| Formula | Symmetry | Case | Method | E_f [eV] |
|---|---|---|---|---|
| γ-Fe2WO6 | - | neutral O vacancy (VO), O-rich growth conditions | r2SCAN+U | 3.3 |
| Mg3ZnSe4 | P-43m | neutral Se vacancy, Se-rich | DFT (r2SCAN) | 4.4 |
| Sc2GeTe | R-3m | neutral Te vacancy, Te-rich | DFT (r2SCAN) | 3.7 |
| AgIn3Sb2Te2 | P-4m2, no. 115 | neutral Ag vacancy (VAg), Ag-rich growth conditions | r2SCAN+rVV10 | 0.4 |
| BaPdS2 | Cmcm, no. 63 | neutral Pd vacancy (VPd), Pd-rich growth conditions | r2SCAN+rVV10 | 1.5 |
| Ba2HfO4 | I4/mmm, no. 139 | neutral Hf vacancy (VHf), Hf-rich growth conditions | DFT (r2SCAN) | 15.9 |
| PbInTe2 | R-3m, no. 166 | neutral In vacancy (VIn), In-rich growth conditions | r2SCAN+rVV10 | 0.5 |
| BaPb3Te4 | Cmmm | neutral Te vacancy, Te-rich | r2SCAN+rVV10 | 2.5 |